DFT (PBE) gives Cd2Zn2S3Se [Pm] a lattice parameter along the a axis of 6.729 angstrom, a b-axis length of 4.050 angstrom, a unit cell dimension c of 7.016 angstrom, a crystal density of 4.609 g/cc, a mean distance to the closest neighbouring atom of 2.444 angstrom and a ∠(a, c) of the conventional cell of 90.03 degrees.